Crystal	Symmetry	Theory	Result
UPd2Al3	P6/mmm	r2SCAN	ρλ along the worst axis 23.2 ×10⁻¹⁶ Ω m²
monoclinic Pt$_{4}$Mn$_{3}$Nb$_{2}$	C2/m	r2SCAN	ρλ along the worst axis 42.5 ×10⁻¹⁶ Ω m²
monoclinic MoTiSb$_{4}$	Cm	r2SCAN	ρλ along the worst axis 266 ×10⁻¹⁶ Ω m²
orthorhombic Pt$_{3}$Pd$_{3}$Fe$_{2}$	Pmmm	r2SCAN	ρλ along the worst axis 11.6 ×10⁻¹⁶ Ω m²; transport spin polarization 51 %
tetragonal AuCoZr$_{4}$	P4/mmm	r2SCAN	ρλ along the worst axis 78.8 ×10⁻¹⁶ Ω m²
monoclinic Pd$_{3}$NiTiZrHfAs$_{4}$	Pm	r2SCAN	ρλ along the worst axis 253 ×10⁻¹⁶ Ω m²
monoclinic Al$_{4}$Zn$_{2}$Sc$_{3}$	C2/m	r2SCAN	ρλ along the worst axis 17.7 ×10⁻¹⁶ Ω m²
Ba2Au4BiSb3	P-4m2	r2SCAN+rVV10	ρλ along the worst axis 49.8 ×10⁻¹⁶ Ω m²